Crystal & System & Theory & Remark & Thermochemical threshold energy at 0 K [eV] \\
\hline
electron-induced heterolytic cleavage SnOCl$_{2}$ → SnOCl⁺ + Cl⁻ with isomerization of the cation in the gas phase & - & r²SCAN-D4//ωB97X-D3(BJ) & not checked against measurements & 8.13 \\
gas-phase dissociative electron attachment e⁻ + SiMe3(NEt2) → SiMe3 + NEt2⁻ & - & ωB97M-V//ωB97X-D3(BJ) & not checked against measurements & 3.45 \\
the gas-phase dissociative ionization e⁻ + MoCl4(NEtMe) → MoCl4⁺ + NEtMe + 2 e⁻ & - & B2GP-PLYP-D3(BJ)//ωB97X-D3(BJ) & not checked against measurements & 10.73 \\
process e⁻ + SiCl$_{2}$(SH) → SiCl$_{2}$⁻ + SH (DEA, gas phase) & - & B2GP-PLYP-D3(BJ)//ωB97X-D3(BJ) & not checked against measurements & 0.86 \\
gas-phase reaction e + NBr → Br⁺ + N + 2e & - & PBE0-D3(BJ)//ωB97X-D3(BJ) & not checked against measurements & 14.12 \\
NH$_{2}$⁻ formation from SeH(NH$_{2}$) by gas-phase DEA with loss of neutral SeH & - & CCSD(T)//ωB97X-D3(BJ) & not checked against measurements & 1.60 \\
gas-phase electron-impact dissociative ionization e + SnH$_{3}$(NiPr$_{2}$) → SnH$_{2}$(NiPr$_{2}$)⁺ + H + 2e & - & ωB97M-V//ωB97X-D3(BJ) & not checked against measurements & 9.38 \\
gas-phase dissociative electron attachment e⁻ + GaCl2(SMe) → GaCl(SMe)⁻ + Cl & - & CCSD(T)//ωB97X-D3(BJ) & not checked against measurements & 1.63 \\
the gas-phase dissociative ionization e⁻ + SiH(OEt)2 → Si(OEt)2⁺ + H + 2 e⁻ & - & ωB97M-V//ωB97X-D3(BJ) & not checked against measurements & 9.93 \\
process e⁻ + BH(OH)$_{2}$ → BH(OH)⁻ + OH (DEA, gas phase) & - & ωB97M-V//ωB97X-D3(BJ) & not checked against measurements & 6.27 \\
gas-phase electron-impact dissociative ionization Ta(O)H + e⁻ → H⁺ + TaO + 2e⁻ & - & r²SCAN-D4//ωB97X-D3(BJ) & not checked against measurements; a ground state's spin is unsure & 16.36 \\
gas-phase dissociative ionization e⁻ + BMeBr2 → BMeBr + Br⁺ + 2 e⁻ & - & r²SCAN-D4//ωB97X-D3(BJ) & not checked against measurements & 16.10 \\
gas-phase dissociative ionization e⁻ + AlMe3(OMe2) → AlMe3⁺ + Me2O + 2 e⁻ & - & PBE0-D3(BJ)//ωB97X-D3(BJ) & not checked against measurements & 9.53 \\
gas-phase ion-pair formation e⁻ + BCl(NMe2) → B(NMe2)⁺ + Cl⁻ + e⁻ & - & ωB97M-V//ωB97X-D3(BJ) & not checked against measurements & 8.49 \\
gas-phase dissociative electron attachment e⁻ + RuCpEt(CO)2 → RuEt(CO)2 + Cp⁻ & - & PBE0-D3(BJ)//ωB97X-D3(BJ) & not checked against measurements & 1.91 \\
gas-phase dissociative ionization e⁻ + MoO2(NEt2) → MoO2 + NEt2⁺ (rearranged) + 2 e⁻ & - & PBE0-D3(BJ)//ωB97X-D3(BJ) & not checked against measurements & 8.96 \\
gas-phase dissociative electron attachment e⁻ + TaCl5(PMe3) → TaCl4(PMe3)⁻ + Cl & - & PBE0-D3(BJ)//ωB97X-D3(BJ) & not checked against measurements & 2.01 \\
gas-phase ion-pair process e⁻ + Si(SH)$_{4}$ → Si(SH)$_{3}$⁺ + SH⁻ + e⁻ & - & CCSD(T)//ωB97X-D3(BJ) & not checked against measurements & 8.11 \\
the gas-phase dissociative electron attachment e⁻ + MoClBr3 → MoBr3 + Cl⁻ & - & B2GP-PLYP-D3(BJ)//ωB97X-D3(BJ) & not checked against measurements & 0.08 \\
gas-phase dissociative ionization e⁻ + Ta(NtBu)(NH2)2 → Ta(NH2)2 + NtBu⁺ (rearranged) + 2 e⁻ & - & r²SCAN-D4//ωB97X-D3(BJ) & not checked against measurements & 11.92 \\
electron-induced dipolar dissociation of gaseous LaCl$_{2}$Br into Br⁻ and LaCl$_{2}$⁺ & - & PBE0-D3(BJ)//ωB97X-D3(BJ) & not checked against measurements & 7.30 \\
gas-phase electron-impact dissociative ionization GaF(NH$_{2}$) + e⁻ → F⁺ + Ga(NH$_{2}$) + 2e⁻ & - & B2GP-PLYP-D3(BJ)//ωB97X-D3(BJ) & not checked against measurements & 20.88 \\
reaction (CH$_{2}$SiH$_{3}$)$_{2}$(g) + e⁻ → SiH$_{3}$CH$_{2}$CH$_{2}$SiH$_{2}$⁻(g) + H(g) & parent molecule: 1,4-disilabutane & r²SCAN-D4//ωB97X-D3(BJ) & not checked against measurements & 2.43 \\
reaction AlH$_{2}$(SH)(g) + e⁻ → AlH(SH)⁻(g) + H(g) & - & ωB97M-V//ωB97X-D3(BJ) & not checked against measurements & 2.03 \\
gas-phase ion-pair formation e⁻ + RhCp(CO)(PMe3) → Rh(CO)(PMe3)⁺ + Cp⁻ + e⁻ & - & r²SCAN-D4//ωB97X-D3(BJ) & not checked against measurements & 8.10 \\
gas-phase dissociative electron attachment e⁻ + CuCl(py) → Cu(py) + Cl⁻ & py: pyridine & PBE0-D3(BJ)//ωB97X-D3(BJ) & not checked against measurements & 1.44 \\
gas-phase dissociative ionization e⁻ + InMeF2 → InMeF⁺ + F + 2 e⁻ & - & CCSD(T)//ωB97X-D3(BJ) & not checked against measurements & 12.02 \\
gas-phase dissociative ionization e⁻ + TiMeCl → TiCl + CH3⁺ + 2 e⁻ & - & r²SCAN-D4//ωB97X-D3(BJ) & not checked against measurements & 12.71 \\
gas-phase dissociative ionization e⁻ + NbMe3 → NbMe2 + CH3⁺ + 2 e⁻ & - & PBE0-D3(BJ)//ωB97X-D3(BJ) & not checked against measurements & 12.71 \\
the gas-phase dissociative electron attachment e⁻ + PH(OH) → P(OH)⁻ + H & - & r²SCAN-D4//ωB97X-D3(BJ) & not checked against measurements & 2.54 \\
gas-phase dissociative ionization e⁻ + CuCp(CO) → Cu(CO)⁺ + Cp + 2 e⁻ & - & ωB97M-V//ωB97X-D3(BJ) & not checked against measurements & 10.25 \\
gas-phase dissociative electron attachment e⁻ + MoCl3(NCMe) → MoCl2(NCMe) + Cl⁻ & NCMe: acetonitrile & B2GP-PLYP-D3(BJ)//ωB97X-D3(BJ) & not checked against measurements & -0.56 \\